Simulation summary

LuSe₅ [Cmcm] by v2-sregTM -> average DOS within approximately ±0.4 eV of the Fermi level 0.478 states/eV per atom